Formula  Space group  Case  Method  Remark  Result  experimental value
V2W2CN3  Pmm2  -1% biaxial strain in the (001) plane  PW91  -  electronic DOS in a window of about ±0.2 eV centered on the Fermi energy 0.304 states/eV per atom; strain energy E_s 4.699 meV per atom; mean biaxial stress (tension positive) -7.995 GPa  -
ZnSiO3  R32  -  LDA  -  enthalpy of formation -2.38 eV per atom  ZnSiO3 (orthorhombic, Pbca): formation enthalpy -2.554 eV/atom
Ruddlesden-Popper Sr2ZrO4  -  at 4 GPa  rigid-ion Morse (force field)  -  elastic stiffness coefficient c44 37.95 GPa; ν (Hill average) 0.300; isotropic aggregate V_P 6.700 km s⁻¹; transverse wave speed c_T in a polycrystalline solid 3.580 km s⁻¹; Debye temperature derived from elastic moduli 479.0 K  -
InGa2AlO6  R3  +0.5% biaxial strain in the (0001) plane  PBE0@PBE  -  calculated lowest direct band-gap energy E_dir 4.749 eV  -
Ba2FeTaO6  P4/mmm  -3% uniaxial strain along [110]  r²SCAN  not the ground state  electronic DOS in a window of about ±0.2 eV centered on the Fermi energy 0.156 states/eV per atom; spin polarization near the Fermi level -70.70 %; largest atomic spin magnetic moment 3.974 μB; strain energy E_s 10.75 meV per atom; stress along the uniaxial loading direction (positive for tension) -8.351 GPa  -
WMoO6  P4/nmm  -  PBEsol  without LO-TO splitting  maximum zone-center phonon frequency (no LO-TO splitting) 1044 1/cm  -
MoCo2  Fd-3m  -  LAK  doubtful: it includes the strain energy of another functional's geometry  enthalpy of formation 0.16 eV per atom  -
Ga4Al2N3As3  P3m1  -  PET-MAD-S 1.6 (machine-learned potential)  -  enthalpy of formation -0.41 eV per atom  -